First-principles data

DFT-r2SCAN gives HfMoN (P4/nmm) a ρ of 12.15 g/cc, an energy relative to competing phases of 35 meV per atom, an atomisation energy per atom of 6.87 eV/atom and a N(E_F) of 0.35 per eV per atom.

DFT-r2SCAN predicts that Sr2MnN3 (Cmcm) has a ρ of 4.66 g/cc, an energy relative to competing phases of 93 meV per atom and an atomisation energy per atom of 4.36 eV/atom.

r2SCAN+rVV10 gives Zn2S3 (C2221) a ρ of 3.51 g/cc, an energy relative to competing phases of 71 meV per atom and an atomisation energy per atom of 3.23 eV/atom.

rev-vdW-DF2 gives Cs2RbI2 (Cmcm) a ρ of 3.70 g/cc and a N(E_F) of 0.285 per eV per atom.

DFT-r2SCAN predicts that YW4B (P6/mmm) has a ρ of 13.62 g/cc, an energy relative to competing phases of 306 meV per atom, an atomisation energy per atom of 6.89 eV/atom and a N(E_F) of 0.76 per eV per atom.

DFT-r2SCAN predicts that Mg4SnB2 (R-3m) has a ρ of 3.32 g/cc, an energy relative to competing phases of 135 meV per atom, an atomisation energy per atom of 3.27 eV/atom and a N(E_F) of 0.29 per eV per atom.

r2SCAN+rVV10 predicts that MgNiGe3As4 (P1) (no spin) has a ρ of 5.21 g/cc, an atomisation energy per atom of 3.54 eV/atom and a N(E_F) of 0.052 per eV per atom.

r2SCAN+U+rVV10 predicts that MnFe3ScIn3O12 (Pmma) has a ρ of 5.77 g/cc and an energy relative to competing phases of 29 meV per atom.

DFT-r2SCAN predicts that MnCoGa (P-3m1) has a ρ of 7.99 g/cc, an energy relative to competing phases of 19 meV per atom, an atomisation energy per atom of 3.83 eV/atom and a N(E_F) of 0.51 per eV per atom.

r2SCAN+rVV10 predicts that ErYO2(SeO4) (I41/a) has a ρ of 6.49 g/cc and an energy relative to competing phases of -7 meV per atom.

DFT-r2SCAN gives Ni4Pd4Cu (I4/mmm) a ρ of 10.54 g/cc, an energy relative to competing phases of 38 meV per atom, an atomisation energy per atom of 4.32 eV/atom and a N(E_F) of 0.86 per eV per atom.

DFT-r2SCAN predicts that PbHf3O8 (P-42m) has a ρ of 10.45 g/cc, an energy relative to competing phases of 65 meV per atom and an atomisation energy per atom of 6.75 eV/atom.